{"compound": "C10H13N5OS", "space_group": "C2", "method": "r2SCAN+rVV10", "enthalpy of formation [eV/atom]": -0.07}
{"compound": "Cs4KAg3F12", "space_group": "I4/mmm, #139", "method": "r2SCAN", "enthalpy of formation [eV/atom]": -2.23}
{"compound": "Gd3ScO", "space_group": "Pm-3m, #221", "method": "r2SCAN", "enthalpy of formation [eV/atom]": -1.17}
{"compound": "Ni6PtCu5", "space_group": "Immm, #71", "method": "r2SCAN", "enthalpy of formation [eV/atom]": 0.03}
{"compound": "Mn2AsP", "space_group": "Pmmn, #59", "method": "r2SCAN", "enthalpy of formation [eV/atom]": -0.49}
{"compound": "Sc7Mg2", "space_group": "P-31m, #162", "method": "r2SCAN", "enthalpy of formation [eV/atom]": 0.05}
{"compound": "ScRhSb", "space_group": "Pnma", "method": "r2SCAN", "enthalpy of formation [eV/atom]": -0.99}
{"compound": "RbAsSeO6", "space_group": "P312, #149", "method": "r2SCAN", "enthalpy of formation [eV/atom]": -1.17}